With HSE, we obtain for CdKNaS4Sn in #82 an electron band mass of 0.31 m_0.

Calculations on a sheet of GeSbTe in #52 (2 layers) with rVV10 yield an electron band mass of 0.30 m_0.

With r²SCAN, we obtain for BiCu3O6Y2 in #12 an electron band mass of 2.07 m_0.

With optB86b-vdW, we obtain for N2RbV in #122 an electron band mass of 0.37 m_0.

Calculations on Ca3P3STe2Y3 in #8 with GLLB-SC (remark: doubtful) yield an electron band mass of 0.35 m_0.

Calculations on Cs4HITe in #107 with GGA-PBEsol yield an electron band mass of 0.37 m_0.

Calculations on a sheet of I4LiSc in #12 (1 layer) with MS2 (remark: doubtful) yield an electron band mass of 0.84 m_0.

Calculations on Cd4HgTe5 in Cm with r²SCAN yield an electron band mass of 0.07 m_0.

With r2SCAN+D3(BJ), we obtain for Bi6S4Se2Te3 in #8 an electron band mass of 0.21 m_0.

Calculations on CdSTe2Zn2 in #156 with r²SCAN yield an electron band mass of 0.14 m_0.

With r2SCAN+D3(BJ), we obtain for AlGa3Ge4Se4 in #6 an electron band mass of 0.13 m_0.

With r2SCAN+D3(BJ), we obtain for Rb2CuAuCl6 in I4/mmm (remark: doubtful: the gap is so narrow that the bands may be inverted) an electron band mass of 0.17 m_0.

With DFT-LDA, we obtain for Ag2CaSe2 in #164 an electron band mass of 0.06 m_0.

Calculations on K2MgS2Se2Zr in #10 with r²SCAN yield an electron band mass of 0.66 m_0.

With mBJ, we obtain for Cd2CsKLi2O4 in #8 an electron band mass of 0.50 m_0.

With r2SCAN+D3(BJ), we obtain for ClCuSe2 in #14 an electron band mass of 0.79 m_0.

With BLYP+D3(BJ), we obtain for ordered GaSe0.125S0.875 in #8 an electron band mass of 0.20 m_0.

With DFT-LDA, we obtain for Al2As2In2PSb in #35 an electron band mass of 0.07 m_0.

With TASK, we obtain for CdMgS3SeZn2 in #6 an electron band mass of 0.25 m_0.

Calculations on a sheet of molybdenum ditelluride in #187 (1 layer) with DFT-LDA (remark: doubtful) yield an electron band mass of 0.57 m_0.

With SCAN+rVV10, we obtain for Sr4Cu4SOSe2F4 in I4mm an electron band mass of 0.34 m_0.

With HSE, we obtain for BaScTe3 in #12 an electron band mass of 0.52 m_0.

Calculations on HgO3Si in #167 with GGA-PBEsol yield an electron band mass of 0.26 m_0.

With GGA-PBEsol, we obtain for Ge2PbSSn2Te4 in #1 an electron band mass of 0.21 m_0.

With mTASK, we obtain for F4O2OsRb2 in #12 (remark: doubtful) an electron band mass of 8.24 m_0.

Calculations on a sheet of ClSSc in #59 (2 layers) with TASK yield an electron band mass of 0.87 m_0.

With DFT-LDA, we obtain for zinc orthoarsenite in #14 an electron band mass of 0.93 m_0.

With GGA-PBEsol, we obtain for Bi3SbTe6 in P21/m an electron band mass of 0.13 m_0.

Calculations on Ta2Pt2AlIn in P-4m2 with TASK yield an electron band mass of 0.24 m_0.

Calculations on OSSb2Se in #12 with r2SCAN+D3(BJ) yield an electron band mass of 0.29 m_0.

With GGA-PBEsol, we obtain for CdZn4Se4Te in I-4m2 an electron band mass of 0.08 m_0.

With MGGAC, we obtain for ordered In0.8Al0.2P in #119 an electron band mass of 0.19 m_0.